First-principles data

## Bi₂Sb₂SeTe₅, I-on-Te substitution (I_{Te}) (next to 1 Bi and 2 Sb) in a sheet, I doping level: 20%
LDA results
calculated widest gap near the Fermi level: 0.546 eV
calculated gap between filled and empty levels: 0.000 eV

## rhombohedral Zn₂SeTe [R3m], As-on-Se substitution (As_{Se}), site fraction 1/7
r²SCAN results
calculated widest gap near the Fermi level: 1.244 eV
calculated gap between filled and empty levels: 0.000 eV
lab value: undoped ZnSe0.5Te0.5 (alloy, F-43m): band gap 2.12 eV